{"compound": "SiOCH, modeled as methylated amorphous SiO2 with 2.8 Si-CH3 and 1.4 OH per nm²", "system": "reaction O-[C3H9Si]* + Ni(dmap)2 → O-Ni(dmap)* + [C3H9Si]dmap (Ni(dmap)2 = bis(1-dimethylamino-2-propoxo)nickel) at a full inhibitor layer of (dimethylamino)trimethylsilane (bound by SiMe3(NMe2) + H* → SiC3H9* + C2H7N; 0.7 per nm²), surface cell area 1.45 nm², p = 10 Pa", "method": "transition-state theory on rev-vdW-DF2//r²SCAN+rVV10", "remark": "not checked against measurements; an unconfirmed saddle; one patch of a glass that a learned potential made; the separated products may be too high; the slab may have a lower form; with estimated vibrations", "common logarithm of the net per-site reaction rate in s⁻¹ at 150 °C, competition from other reactions ignored": -20.0, "common logarithm of the net per-site reaction rate in s⁻¹ at 250 °C, competition from other reactions ignored": -16.5, "common logarithm of the net per-site reaction rate in s⁻¹ at 350 °C, competition from other reactions ignored": -14.0}
{"compound": "amorphous HfO2 with 6.7 OH per nm²", "system": "reaction HfCl4 → HfCl3* + Cl* at a full inhibitor layer of phenylphosphonic acid (bound by PhPO3H2 + OH* → PC6H5O3* + H* + H2O; 3.3 per nm²), less one molecule per cell,, 1.19 nm² cell, gas at 10 Pa", "method": "transition-state theory on rev-vdW-DF2//r²SCAN+rVV10", "remark": "not checked against measurements; in the adsorbed product the ligand only bridges to the surface; one patch of a glass that a learned potential made; the product can fall back, so it assumes a further step that takes 1 s; with estimated vibrations", "common logarithm of the net per-site reaction rate in s⁻¹ at 150 °C, competition from other reactions ignored": -6.8, "common logarithm of the net per-site reaction rate in s⁻¹ at 250 °C, competition from other reactions ignored": -7.1, "common logarithm of the net per-site reaction rate in s⁻¹ at 350 °C, competition from other reactions ignored": -8.1}
{"compound": "bare tungsten(110)", "system": "reaction [C4H9S]* + MoCp2H2 → H* + [C4H9S]MoH(C5H5)2 (MoCp2H2 = bis(cyclopentadienyl)dihydridomolybdenum) at a full inhibitor layer of butanethiol (bound by BuSH → C4H9S* + ½ H2; 6.1 per nm²), surface cell area 1.48 nm², p = 10 Pa", "method": "transition-state theory on optB88-vdW//r²SCAN+rVV10", "remark": "not checked against measurements; from a constrained structure, not a true saddle; the final products' energy is unknown; with estimated vibrations", "common logarithm of the net per-site reaction rate in s⁻¹ at 150 °C, competition from other reactions ignored": -74.1, "common logarithm of the net per-site reaction rate in s⁻¹ at 250 °C, competition from other reactions ignored": -60.1, "common logarithm of the net per-site reaction rate in s⁻¹ at 350 °C, competition from other reactions ignored": -50.6}
{"compound": "bare copper(111)", "system": "reaction Si2Cl6 → Si2Cl5* + Cl* at a full inhibitor layer of aniline (bound by aniline → C6H6N* + ½ H2; 5.4 per nm²), less one molecule per cell,, surface cell area 1.48 nm², p = 10 Pa", "method": "transition-state theory on optB88-vdW//r²SCAN+rVV10", "remark": "not checked against measurements; an unconfirmed saddle; the inhibitors move aside, over an unknown barrier; the product can fall back, so it assumes a further step that takes 1 s; with estimated vibrations", "common logarithm of the net per-site reaction rate in s⁻¹ at 250 °C, competition from other reactions ignored": -23.3, "common logarithm of the net per-site reaction rate in s⁻¹ at 400 °C, competition from other reactions ignored": -20.9, "common logarithm of the net per-site reaction rate in s⁻¹ at 550 °C, competition from other reactions ignored": -19.3}
{"compound": "bare Ru(0001)", "system": "reaction Hf(MeCp)2Me2 → Hf(MeCp)Me2* + MeCp* (Hf(MeCp)2Me2 = dimethylbis(methylcyclopentadienyl)hafnium) at a full inhibitor layer of butanethiol (bound by BuSH → C4H9S* + ½ H2; 5.7 per nm²), 1.57 nm² cell, gas at 10 Pa", "method": "transition-state theory on optB88-vdW//r²SCAN+rVV10", "remark": "not checked against measurements; a surface atom is drawn up, over an unknown barrier; from a constrained structure, not a true saddle; the final products' energy is unknown; the top may be a constrained point on the way into the layer; with estimated vibrations", "common logarithm of the net per-site reaction rate in s⁻¹ at 150 °C, competition from other reactions ignored": -77.4, "common logarithm of the net per-site reaction rate in s⁻¹ at 250 °C, competition from other reactions ignored": -63.3, "common logarithm of the net per-site reaction rate in s⁻¹ at 350 °C, competition from other reactions ignored": -53.6}
{"compound": "pristine (100) surface of TiN", "system": "reaction Mo(CO)6 → Mo(CO)5* + CO* at a full inhibitor layer of 1,2,4-triazole (bound by triazole → C2H2N3* + ½ H2; 5.6 per nm²), surface cell area 1.78 nm², p = 10 Pa", "method": "transition-state theory on rev-vdW-DF2//r²SCAN+rVV10", "remark": "not checked against measurements; from a constrained structure, not a true saddle; its electronic state is in doubt; the final products' energy is unknown; with estimated vibrations", "common logarithm of the net per-site reaction rate in s⁻¹ at 150 °C, competition from other reactions ignored": -51.6, "common logarithm of the net per-site reaction rate in s⁻¹ at 250 °C, competition from other reactions ignored": -42.2, "common logarithm of the net per-site reaction rate in s⁻¹ at 350 °C, competition from other reactions ignored": -35.7}